We ran r2SCAN+rVV10 on monoclinic BiMnIn<sub>2</sub>S<sub>6</sub> [P2<sub>1</sub>/m, #11] and found that its mean on site force constant (Bi) is 109 N/m, its mean on site force constant (Mn) is 170 N/m, its mean on site force constant (In) is 121 N/m and its mean on site force constant (S) is 111 N/m.